[r2SCAN ΔSCF on r2SCAN+rVV10 geometries] bare amorphous InGaZnO4, surface Ga atom (bonded to 3 O, and to O of the adsorbate; 2.0 Å below the adsorbate-free surface's top heavy atom) beside intact adsorbed hexafluoroacetylacetone (enol), coverage 0.86 per nm² (remark: its lab check passed, but had no case like this; one small patch, and a learned potential made the glass; its calibration, in a metal, may not carry over; at best metastable, as a reacted form is lower; a bond of the surface opens): Ga 2p3/2 core ionization energy (relative to the vacuum level of the surface with no adsorbate, calibrated using one experimental peak) = 1123.68 eV
[PBEsol ΔSCF on r2SCAN+rVV10 geometries] NH2/H-terminated GaN(10-10) (one NH2 on each top-layer Ga, one H on each top-layer N), surface Ga atom (bonded to 4 N; 2.7 Å below the surface's top heavy atom; one of 6 alike) (remark: its lab check passed, but had no case like this; its calibration, in a metal, may not carry over): Ga 2p3/2 core-electron binding energy (CEBE) relative to vacuum after calibration to a single measured line = 1121.04 eV
[r2SCAN ΔSCF on r2SCAN+rVV10 geometries] hydroxylated m-HfO2(-111) with terminal and bridging OH coverages of 2.3 and 2.3 nm⁻², Ga atom (bonded to 3 C, and to O of the surface) of intact adsorbed GaEt3, coverage 0.76 per nm² (remark: its lab check passed, but had no case like this; its calibration, in a metal, may not carry over): Ga 2p3/2 core ionization energy (relative to the vacuum level of the surface with no adsorbate, calibrated using one experimental peak) = 1120.97 eV
[r2SCAN ΔSCF on r2SCAN+rVV10 geometries] uncovered (110) face of molybdenum, Ga atom (bonded to 3 C, and to 3 Mo of the surface) of intact adsorbed GaEt3, coverage 0.89 per nm² (remark: its lab check passed, but had no case like this; its calibration, in a metal, may not carry over; at best metastable, as a reacted form is lower): binding energy Eb of the gallium 2p3/2 level with respect to the Fermi energy after calibration to one experimental line = 1116.01 eV
[HSE06 ΔSCF on r2SCAN+rVV10 geometries] α-cristobalite SiO2(101) with 4.9 single silanols per nm², Ga atom (in C4H10Ga; bonded to 2 C, and to 2 O of the surface) of the adsorbed product of the step O-H* + GaEt3 → O-GaEt2* + C2H6, coverage 0.61 per nm² (remark: its lab check passed, but had no case like this; its calibration, in a metal, may not carry over; the product may have lower forms): Ga 2p3/2 core ionization energy (relative to the vacuum level of the surface with no adsorbate, calibrated using one experimental peak) = 1122.78 eV
[HSE06 ΔSCF on r2SCAN+rVV10 geometries] β-Si3N4(0001) slab terminated by 6.0 NH2 and 6.0 NH per square nanometer of surface, Ga atom (in CH5GaN; bonded to N and C, and to 2 N of the surface) of the adsorbed product of the step N-GaMe2* + NH3 → N-GaMe(NH2)* + CH4 (earlier: GaMe3 binds at N-H and loses Me as CH4), coverage 0.67 per nm² (remark: its lab check passed, but had no case like this; its calibration, in a metal, may not carry over; the product may have lower forms): Ga 2p3/2 core ionization energy (relative to the vacuum level of the surface with no adsorbate, calibrated using one experimental peak) = 1120.75 eV
[PBEsol ΔSCF on r2SCAN+rVV10 geometries] pristine C54 TiSi2(001), Ga atom (in C2H6Ga; bonded to 2 C, and to 2 Si and 2 Ti of the surface) of reacted GaMe3 (split into C2H6Ga (on Si and Ti) and CH3 (on Si and Ti)), coverage 0.64 per nm² (remark: its lab check passed, but had no case like this; the thin slab distorts; the surface is metastable, as it has a lower form; its calibration, in a metal, may not carry over; other products may be lower): binding energy Eb of the gallium 2p3/2 level with respect to the Fermi energy after calibration to one experimental line = 1116.64 eV